compound	space group	system	functional	remark	result
tetragonal Li4NH	No. 88	-1% biaxial strain in the (100) plane	DFT (PBE)	doubtful	mh* (harmonic average over directions) 2.307 m_e
cubic ordered NaBr0.75Cl0.25	No. 221	at 0.5 GPa	DFT (PBEsol)	-	mh* (harmonic average over directions) 0.991 m_e
tetragonal ordered CsSnCl1.5Br1.5	No. 99	+1.6% biaxial strain in the (110) plane, other dimensions held	DFT (PBEsol)	-	mh* (harmonic average over directions) 0.191 m_e; half-trace of the in-plane stress tensor (compression negative) 0.546 GPa
monoclinic BAl2AsSb2	No. 8	-	DFT (PBEsol)	doubtful: the gap is so narrow that the bands may be inverted	mh* (harmonic average over directions) 0.183 m_e